Relaxed structures from a DFT study of the reaction SiH4 → SiH3* + H* (dissociative adsorption) on bare Co(0001)

They can include metastable forms and reference structures, such as a clean host or a free molecule. Learned potentials proposed many of the starting structures, and made any amorphous part.

A slab (Co64H4Si, net moment 114 μB), relaxed in r2SCAN+rVV10 with the first 32 atoms held:
69
Lattice="9.8533 0 0 -4.9267 8.5332 0 0 0 25" pbc="T T F"
Co 0 1.422 6
Co 2.463 1.422 6
Co 4.927 1.422 6
Co 7.39 1.422 6
Co -1.232 3.555 6
Co 1.232 3.555 6
Co 3.695 3.555 6
Co 6.158 3.555 6
Co -2.463 5.689 6
Co 0 5.689 6
Co 2.463 5.689 6
Co 4.927 5.689 6
Co -3.695 7.822 6
Co -1.232 7.822 6
Co 1.232 7.822 6
Co 3.695 7.822 6
Co 1.232 0.711 8.001
Co 3.695 0.711 8.001
Co 6.158 0.711 8.001
Co 8.622 0.711 8.001
Co 0 2.844 8.001
Co 2.463 2.844 8.001
Co 4.927 2.844 8.001
Co 7.39 2.844 8.001
Co -1.232 4.978 8.001
Co 1.232 4.978 8.001
Co 3.695 4.978 8.001
Co 6.158 4.978 8.001
Co -2.463 7.111 8.001
Co 0 7.111 8.001
Co 2.463 7.111 8.001
Co 4.927 7.111 8.001
Co -0.006 1.424 10.054
Co 2.46 1.422 10.059
Co 4.925 1.424 10.055
Co 7.386 1.428 10.057
Co -1.238 3.567 10.065
Co 1.227 3.558 10.059
Co 3.694 3.559 10.06
Co 6.156 3.567 10.066
Co -2.468 5.692 10.129
Co -0.013 5.689 10.065
Co 2.459 5.693 10.055
Co 4.931 5.689 10.064
Co -3.692 7.818 10.064
Co -1.243 7.819 10.066
Co 1.225 7.823 10.058
Co 3.693 7.823 10.056
Co 1.224 0.731 11.978
Co 3.697 0.731 11.981
Co 6.156 0.714 11.979
Co 8.618 0.713 11.976
Co 0.01 2.833 11.979
Co 2.46 2.845 11.978
Co 4.911 2.832 11.983
Co 7.386 2.841 11.969
Co 1.247 4.975 11.979
Co 3.675 4.975 11.979
Co 0.001 7.116 11.969
Co 2.461 7.113 11.976
Co 4.92 7.115 11.968
Co -1.168 4.942 12.083
Co 6.089 4.941 12.086
Co -2.466 7.189 12.088
H -0.973 4.848 13.66
H 5.888 4.817 13.652
H -2.439 7.405 13.663
Si -2.471 5.686 13.766
H -2.481 5.678 15.246

A slab (Co64H4Si, net moment 114.1 μB), relaxed in r2SCAN+rVV10 with the first 32 atoms held:
69
Lattice="9.8533 0 0 -4.9267 8.5332 0 0 0 25" pbc="T T F"
Co 0 1.422 6
Co 2.463 1.422 6
Co 4.927 1.422 6
Co 7.39 1.422 6
Co -1.232 3.556 6
Co 1.232 3.556 6
Co 3.695 3.556 6
Co 6.158 3.556 6
Co -2.463 5.689 6
Co 0 5.689 6
Co 2.463 5.689 6
Co 4.927 5.689 6
Co -3.695 7.822 6
Co -1.232 7.822 6
Co 1.232 7.822 6
Co 3.695 7.822 6
Co 1.232 0.711 8.001
Co 3.695 0.711 8.001
Co 6.158 0.711 8.001
Co 8.622 0.711 8.001
Co 0 2.844 8.001
Co 2.463 2.844 8.001
Co 4.927 2.844 8.001
Co 7.39 2.844 8.001
Co -1.232 4.978 8.001
Co 1.232 4.978 8.001
Co 3.695 4.978 8.001
Co 6.158 4.978 8.001
Co -2.463 7.111 8.001
Co 0 7.111 8.001
Co 2.463 7.111 8.001
Co 4.927 7.111 8.001
Co -0.003 1.423 10.056
Co 2.459 1.421 10.057
Co 4.923 1.423 10.056
Co 7.385 1.424 10.053
Co -1.237 3.561 10.056
Co 1.228 3.557 10.052
Co 3.693 3.561 10.056
Co 6.153 3.569 10.066
Co -2.481 5.698 10.1
Co -0.007 5.692 10.056
Co 2.463 5.691 10.055
Co 4.935 5.698 10.1
Co -3.7 7.811 10.096
Co -1.246 7.82 10.067
Co 1.226 7.824 10.056
Co 3.7 7.819 10.064
Co 1.228 0.739 11.984
Co 3.695 0.727 11.983
Co 6.155 0.713 11.977
Co 8.614 0.727 11.976
Co 0 2.847 11.974
Co 2.457 2.845 11.976
Co 4.913 2.835 11.979
Co 7.397 2.835 11.976
Co -1.212 4.965 11.985
Co 1.229 4.975 11.972
Co 3.667 4.964 11.985
Co 0.01 7.108 11.982
Co 2.446 7.109 11.977
Co 6.156 4.917 12.084
Co -2.413 7.144 12.08
Co 4.871 7.145 12.079
H -2.203 7.306 13.643
H 6.126 4.69 13.664
H 4.674 7.248 13.662
Si -3.688 6.407 13.774
H -3.664 6.42 15.254

A slab (Co64H4Si, net moment 114.1 μB), relaxed in r2SCAN+rVV10 with the first 32 atoms held:
69
Lattice="9.8533 0 0 -4.9267 8.5332 0 0 0 25" pbc="T T F"
Co 0 1.422 6
Co 2.463 1.422 6
Co 4.927 1.422 6
Co 7.39 1.422 6
Co -1.232 3.555 6
Co 1.232 3.555 6
Co 3.695 3.555 6
Co 6.158 3.555 6
Co -2.463 5.689 6
Co 0 5.689 6
Co 2.463 5.689 6
Co 4.927 5.689 6
Co -3.695 7.822 6
Co -1.232 7.822 6
Co 1.232 7.822 6
Co 3.695 7.822 6
Co 1.232 0.711 8.001
Co 3.695 0.711 8.001
Co 6.158 0.711 8.001
Co 8.622 0.711 8.001
Co 0 2.844 8.001
Co 2.463 2.844 8.001
Co 4.927 2.844 8.001
Co 7.39 2.844 8.001
Co -1.232 4.978 8.001
Co 1.232 4.978 8.001
Co 3.695 4.978 8.001
Co 6.158 4.978 8.001
Co -2.463 7.111 8.001
Co 0 7.111 8.001
Co 2.463 7.111 8.001
Co 4.927 7.111 8.001
Co 0.004 1.42 10.067
Co 2.454 1.413 10.064
Co 4.921 1.422 10.06
Co 7.389 1.423 10.056
Co -1.233 3.558 10.061
Co 1.232 3.555 10.057
Co 3.699 3.554 10.051
Co 6.156 3.56 10.061
Co -2.469 5.688 10.056
Co -0.005 5.692 10.064
Co 2.463 5.689 10.057
Co 4.93 5.701 10.064
Co -3.698 7.824 10.133
Co -1.234 7.827 10.056
Co 1.229 7.823 10.061
Co 3.699 7.819 10.067
Co 3.696 0.711 11.978
Co 6.152 0.707 11.976
Co 8.611 0.718 11.967
Co 4.929 2.843 11.979
Co -0.004 2.866 11.976
Co 2.472 2.861 11.974
Co 7.39 2.852 11.976
Co -1.224 4.966 12.006
Co 1.239 4.973 11.978
Co 3.685 4.962 11.974
Co 6.159 4.977 11.978
Co 0.014 7.111 12.006
Co 2.442 7.103 11.976
Co 1.233 0.788 12.086
Co -2.414 7.082 12.06
Co 4.861 7.072 12.086
H -1.233 6.4 13.02
H 0.99 0.931 13.701
H 4.615 7.211 13.7
Si -3.675 7.81 13.766
H -3.424 7.666 15.219

A slab (Co64H4Si, net moment 114.1 μB), relaxed in r2SCAN+rVV10 with the first 32 atoms held:
69
Lattice="9.8533 0 0 -4.9267 8.5332 0 0 0 25" pbc="T T F"
Co 0 1.422 6
Co 2.463 1.422 6
Co 4.927 1.422 6
Co 7.39 1.422 6
Co -1.232 3.555 6
Co 1.232 3.555 6
Co 3.695 3.555 6
Co 6.158 3.555 6
Co -2.463 5.689 6
Co 0 5.689 6
Co 2.463 5.689 6
Co 4.927 5.689 6
Co -3.695 7.822 6
Co -1.232 7.822 6
Co 1.232 7.822 6
Co 3.695 7.822 6
Co 1.232 0.711 8.001
Co 3.695 0.711 8.001
Co 6.158 0.711 8.001
Co 8.622 0.711 8.001
Co 0 2.844 8.001
Co 2.463 2.844 8.001
Co 4.927 2.844 8.001
Co 7.39 2.844 8.001
Co -1.232 4.978 8.001
Co 1.232 4.978 8.001
Co 3.695 4.978 8.001
Co 6.158 4.978 8.001
Co -2.463 7.111 8.001
Co 0 7.111 8.001
Co 2.463 7.111 8.001
Co 4.927 7.111 8.001
Co 7.378 1.419 10.047
Co -0.002 1.422 10.055
Co 2.458 1.416 10.061
Co 4.917 1.423 10.061
Co -1.236 3.559 10.056
Co 1.228 3.556 10.05
Co 3.691 3.557 10.053
Co 6.154 3.566 10.065
Co -2.481 5.693 10.094
Co -0.011 5.693 10.062
Co 2.46 5.689 10.053
Co 4.936 5.697 10.108
Co -3.703 7.81 10.094
Co -1.238 7.822 10.058
Co 1.224 7.821 10.061
Co 3.698 7.819 10.065
Co 1.225 0.726 11.995
Co 3.692 0.719 12.011
Co 6.16 0.717 11.976
Co 8.612 0.731 11.97
Co 0.003 2.848 11.974
Co 2.455 2.835 11.968
Co 4.914 2.83 11.975
Co 7.4 2.83 11.972
Co -1.224 4.968 11.995
Co 1.218 4.978 11.967
Co 3.659 4.959 11.977
Co 0.002 7.108 12.01
Co 2.443 7.11 11.972
Co 6.159 4.908 12.086
Co -2.439 7.126 12.081
Co 4.865 7.149 12.085
H -1.239 7.819 13.051
H 5.888 4.726 13.686
H 4.574 6.998 13.688
Si 6.136 6.389 13.781
H -3.512 6.505 15.244

A slab (Co64H4Si, net moment 114.1 μB), relaxed in r2SCAN+rVV10 with the first 32 atoms held:
69
Lattice="9.8533 0 0 -4.9267 8.5332 0 0 0 25" pbc="T T F"
Co 0 1.422 6
Co 2.463 1.422 6
Co 4.927 1.422 6
Co 7.39 1.422 6
Co -1.232 3.555 6
Co 1.232 3.555 6
Co 3.695 3.555 6
Co 6.158 3.555 6
Co -2.463 5.689 6
Co 0 5.689 6
Co 2.463 5.689 6
Co 4.927 5.689 6
Co -3.695 7.822 6
Co -1.232 7.822 6
Co 1.232 7.822 6
Co 3.695 7.822 6
Co 1.232 0.711 8.001
Co 3.695 0.711 8.001
Co 6.158 0.711 8.001
Co 8.622 0.711 8.001
Co 0 2.844 8.001
Co 2.463 2.844 8.001
Co 4.927 2.844 8.001
Co 7.39 2.844 8.001
Co -1.232 4.978 8.001
Co 1.232 4.978 8.001
Co 3.695 4.978 8.001
Co 6.158 4.978 8.001
Co -2.463 7.111 8.001
Co 0 7.111 8.001
Co 2.463 7.111 8.001
Co 4.927 7.111 8.001
Co 2.463 5.697 10.049
Co -0.005 1.426 10.058
Co 2.459 1.419 10.061
Co 4.924 1.423 10.054
Co 7.386 1.423 10.056
Co -1.235 3.561 10.06
Co 1.229 3.56 10.057
Co 3.694 3.56 10.056
Co 6.154 3.569 10.069
Co -2.466 5.689 10.134
Co -0.01 5.692 10.061
Co 4.94 5.695 10.08
Co -3.7 7.824 10.051
Co -1.237 7.818 10.061
Co 1.225 7.822 10.064
Co 3.696 7.821 10.067
Co 1.229 0.739 12.001
Co 3.699 0.72 11.981
Co 6.148 0.704 11.981
Co 8.61 0.717 11.978
Co 0.019 2.832 11.975
Co 2.464 2.843 11.972
Co 4.907 2.832 11.98
Co 7.387 2.833 11.963
Co 1.258 4.98 11.97
Co 3.686 4.984 11.972
Co -0.021 7.12 11.988
Co 2.462 7.113 11.976
Co 4.921 7.13 12.013
Co -1.152 4.932 12.066
Co 6.104 4.928 12.102
Co -2.473 7.167 12.071
H -3.633 7.886 13.054
H -1.105 4.581 13.656
H 6.119 4.756 13.745
Si -2.366 5.696 13.768
H -2.318 5.976 15.222

A slab (Co64H4Si, net moment 113.9 μB), relaxed in r2SCAN+rVV10 with the first 32 atoms held:
69
Lattice="9.8533 0 0 -4.9267 8.5332 0 0 0 25" pbc="T T F"
Co 0 1.422 6
Co 2.463 1.422 6
Co 4.927 1.422 6
Co 7.39 1.422 6
Co -1.232 3.556 6
Co 1.232 3.556 6
Co 3.695 3.556 6
Co 6.158 3.556 6
Co -2.463 5.689 6
Co 0 5.689 6
Co 2.463 5.689 6
Co 4.927 5.689 6
Co -3.695 7.822 6
Co -1.232 7.822 6
Co 1.232 7.822 6
Co 3.695 7.822 6
Co 1.232 0.711 8.001
Co 3.695 0.711 8.001
Co 6.158 0.711 8.001
Co 8.622 0.711 8.001
Co 0 2.844 8.001
Co 2.463 2.844 8.001
Co 4.927 2.844 8.001
Co 7.39 2.844 8.001
Co -1.232 4.978 8.001
Co 1.232 4.978 8.001
Co 3.695 4.978 8.001
Co 6.158 4.978 8.001
Co -2.463 7.111 8.001
Co 0 7.111 8.001
Co 2.463 7.111 8.001
Co 4.927 7.111 8.001
Co -0.003 1.425 10.061
Co 2.46 1.42 10.062
Co 4.922 1.424 10.061
Co 7.386 1.426 10.056
Co -1.235 3.564 10.066
Co 1.229 3.559 10.056
Co 3.692 3.559 10.056
Co 6.154 3.565 10.066
Co -2.467 5.691 10.13
Co -0.016 5.691 10.063
Co 2.46 5.697 10.051
Co 4.936 5.691 10.061
Co -3.702 7.822 10.055
Co -1.233 7.822 10.056
Co 1.225 7.823 10.061
Co 3.694 7.823 10.06
Co 1.224 0.725 12.004
Co 3.699 0.725 12.007
Co 6.149 0.71 11.978
Co 8.625 0.71 11.976
Co 0.015 2.832 11.975
Co 4.908 2.832 11.978
Co 7.387 2.834 11.967
Co 2.462 2.854 11.977
Co 1.248 4.979 11.97
Co 3.675 4.979 11.971
Co -0.002 7.114 11.978
Co 2.461 7.117 11.977
Co 4.925 7.114 11.977
Co -1.167 4.942 12.082
Co 6.088 4.943 12.085
Co -2.465 7.168 12.062
H -2.465 8.529 13.021
H -1.158 4.658 13.692
H 6.081 4.658 13.694
Si -2.464 5.711 13.762
H -2.464 5.983 15.219
